Computed values

Pt2InZn (Pmmm) was studied in DFT (LDA), where its heat of formation equals -0.47 eV atom⁻¹.